## ScIn$_6$GaN$_8$ (P3m1, No. 156)
PET-OMAD-S (machine-learned potential) results
shear modulus (Hill average): 51.92 GPa
Young's modulus (Hill average): 138.6 GPa
elastic constant C11: 216.3 GPa
elastic constant C12: 112.1 GPa
elastic constant C13: 92.89 GPa
elastic constant C33: 229.3 GPa